Computed values

Calculations on CdZn3Te4 (space group Pmm2) with MACE-MPA-0 (machine-learned potential) yield a formation energy of -0.49 eV/atom.
Calculations on NiCu2 (space group P-3m1) with r2SCAN+rVV10 yield a density of states within about 0.2 eV of the Fermi level of 0.568 states/eV per atom, a mean Fermi velocity of 4.965 10⁵ m/s, a Drude plasma energy (mean over directions) of 6.180 eV, a Drude plasma energy (in the basal plane) of 6.326 eV, a Drude plasma energy (along c) of 5.878 eV and a resistivity times mean free path, ρλ (mean over directions) of 7.104 10⁻¹⁶ Ω m².
With TM, we obtain for Ca2CuSi (space group Fm-3m) a volume of 21.7 Å³/atom.
With PET-MAD-S 1.6 (machine-learned potential), we obtain for TiTaNbRu3 (space group P3m1) a shear modulus (Hill average) of 75.92 GPa, a Young's modulus (Hill average) of 199.8 GPa, an elastic constant C11 of 283.5 GPa, an elastic constant C12 of 129.6 GPa, an elastic constant C13 of 127.0 GPa and an elastic constant C33 of 291.9 GPa.
Calculations on Zr2SiSb3 (space group P-4m2) with PBEsol yield a bulk modulus of 105 GPa.
Calculations on MgGa2Se4 (space group P-42m) with PBEsol+D3(BJ)-ATM (remark: without LO-TO splitting) yield a highest zone-center phonon frequency of 316 cm-1.
Calculations on beta-B2O3 (space group Cmc21) with rMGGAC yield a calculated smallest direct gap of 10.10 eV.
With HSE06, we obtain for ringwoodite (Mg2SiO4) (+1.5% uniaxial strain parallel to [111]) a calculated smallest direct gap of 6.905 eV. Experimentally, unstrained Mg2SiO4 (forsterite, Pnma) has a band gap of 8.7 eV (300 K, normal-incidence specular reflectance).
With HSE06, we obtain for KSbTe2 (space group R-3m) a volume of 35.6 Å³/atom.
Calculations on Mg3Pt2ZnGa3 (space group P-62m) with LDA (remark: doubtful: it includes the strain energy of another functional's geometry) yield a formation energy of -0.55 eV/atom.
With PBEsol, we obtain for rock-salt GaTe (space group Fm-3m) a density of states within about 0.2 eV of the Fermi level of 0.386 states/eV per atom and a mean Fermi velocity of 11.79 10⁵ m/s.
Calculations on CaPbSn2Te4 (space group P2/m) with PBEsol yield a calculated band gap of 0.44 eV.
Calculations on alpha′-Ag3In (space group Pm-3m) with r2SCAN-L yield a density of states within about 0.2 eV of the Fermi level of 0.311 states/eV per atom and a mean Fermi velocity of 12.00 10⁵ m/s.
Calculations on VTaP2 (space group Imm2) (using the VMoP2 cell parameters) with HSE06 yield a density of states within about 0.2 eV of the Fermi level of 0.147 states/eV per atom.
With PET-OMat-S (machine-learned potential), we obtain for Mg4ZnS2SeTe2 (space group Cm) a transverse speed of sound in a polycrystal of 2.278 km/s and an elastic Debye temperature of 252.7 K.
Calculations on GaBr2I (space group P-1) (at 4 gigapascals) with PET-MAD-S 1.6+D3(BJ) (machine-learned potential) yield a lowest optical phonon at the zone centre (negative if imaginary) of 44.63 cm⁻¹.